First-principles data

[PET-OMAD-S (machine-learned potential)] Mg2Hg2BeTe5 (R3m): volume = 31.6 Å³/atom
[r2SCAN meta-GGA] NaCl-type sodium iodide, -1.5% uniaxial strain along [111] (remark: doubtful: differences from other cells or methods may come from unequal k-meshes, smearings or other settings): lowest optical phonon at the zone centre (negative if imaginary) = 113.9 cm⁻¹
[GW (G₀W₀@PBE)] Bi2Mg2Ba (P-3m1): calculated smallest direct gap = 1.193 eV
[GGA-PBEsol] NiPdPt2Si4 (Pm), +2% biaxial strain in the (100) plane: volume = 14.4 Å³/atom
[GGA-PBEsol] ordered Sc0.5In0.25Ga0.25N (R-3m): static dielectric constant = 44.8
[rigid-ion Morse (force field)] GeSi2O6 (C2), +3% biaxial strain in the (001) plane: volume = 14.5 Å³/atom
[GGA-PBE] Bi2Ag (Cmcm): calculated band gap = 0.00 eV [observed: Bi2Ag (phase not stated): band gap = 0 eV (a metal, no gap)]
[r2SCAN+D4] Sb2Se2Te, sheet, +2.25% uniaxial strain in its plane, at right angles to a shortest lattice vector: ionization potential = 5.67 eV
[GGA-PBE] Rb2O6BrCl (Cm): formation energy = -0.77 eV/atom
[PET-OMat-S (machine-learned potential)] VMn (Pm-3m), -1% biaxial strain in the (001) plane: energy relative to the unstrained cell = 3.790 meV/atom, mean in-plane stress, positive in tension = -5.173 GPa
[GLLB-SC] AlB3N4 (Pmm2), at 3 GPa (remark: doubtful): hole mass (harmonic mean over directions) = 1.262 m_e
[GGA-PBE] NaCl-type gallium(III) nitride: bulk modulus = 208 GPa [observed: bulk modulus = 208 GPa (NaCl type, bulk material, high-pressure phase, high-pressure X-ray diffraction)]